DD-PBE0 on HSE06 geometries gives a complex of zinc incorporated on the aluminum sublattice and zinc incorporated on the aluminum sublattice (ZnAl–ZnAl) in wurtzite AlN in P63mc (charge 0, spin 1, about Cs symmetry, nucleus: Al with 4 N at 1.87 to 1.90 Å, 2.91 Å from the atom with the most spin) (remark: sensitive to the k-mesh; the isotropic part lacks core polarization) an a_iso(²⁷Al) of -10.7 MHz and a ²⁷Al anisotropic hyperfine constant b (A∥ = a + 2b) of 0.44 MHz.